Compound  Symmetry  Case  Method  Remark  Result
Mg<sub>2</sub>Cd<sub>3</sub>ZnO<sub>6</sub>  C2  -  r2SCAN  -  average volume per atom 17.0 Å³ per atom
ZrTi<sub>3</sub>C<sub>4</sub>  Cmmm  -  HSE06  -  average volume per atom 10.7 Å³ per atom
LiNbO3-type ZnGeO<sub>3</sub>  R3c  +2% uniaxial strain along [11-20]  HSE06  -  theoretical band-gap energy 3.56 eV
AgCu<sub>2</sub>GaS<sub>4</sub>  I-42m  -  PBEsol  -  room-temperature resistivity 41.3 μΩ·cm
Cr<sub>4</sub>Ru  I4/m  +2% biaxial strain in the (001) plane, other dimensions held  MS-PBEl  -  density of states within about 0.2 eV of the Fermi energy 1.130 states/eV per atom; E<sub>strain</sub> 18.82 meV atom⁻¹; direction-averaged in-plane stress σ<sub>ip</sub> (positive for tension) 12.13 GPa
Hf<sub>3</sub>SiO<sub>8</sub>  P-43m  -  HSE06  -  theoretical direct gap E<sub>g</sub>,dir 6.011 eV
Ti<sub>2</sub>CB  P-3m1  -  r2SCAN  -  phonon-limited basal-plane resistivity at 300 K 10.74 μΩ·cm; phonon-limited resistivity along the c axis at 300 K 30.51 μΩ·cm; electron-phonon mass enhancement parameter λ 0.312; electronic mean free path ℓ at 300 K 10.89 nm
CdSnP<sub>2</sub> chalcopyrite  -  -  r2SCAN  -  average volume per atom 25.5 Å³ per atom
YTi<sub>2</sub>N<sub>3</sub>  I4/mmm  at 6 GPa  revTPSS  -  density of states within about 0.2 eV of the Fermi energy 0.389 states/eV per atom
MoAg2Cu  I4/mmm  -  PBEsol  -  θ<sub>D</sub> from elastic constants 302.1 K
Hf3ZrAl2  P-3m1  -  MACE-MPA-0 (machine-learned potential)  -  enthalpy of formation -0.28 eV per atom
Ag<sub>2</sub>HgGeTe<sub>4</sub>  I-42m  -  HSE06  doubtful: it includes the strain energy of another functional's geometry  enthalpy of formation -0.19 eV per atom